Computed values

atomic H adsorbed on Si-terminated C54-TiSi2(111) precovered with 5.9 I per nm², lateral cell area: 1.36 nm² | rev-vdW-DF2 (remark: the surface itself rearranges; the layer has a lower arrangement that the search missed) | d(H_ads–Si_surf), shortest 1.51 Å
H adatom on Si-terminated IrSi(011) (axes b < a < c) at an Si precoverage of 15.3 nm⁻², lateral cell area: 1.57 nm² | rev-vdW-DF2 (remark: the surface itself rearranges; the layer is metastable) | d(H_ads–Si_surf), shortest 1.50 Å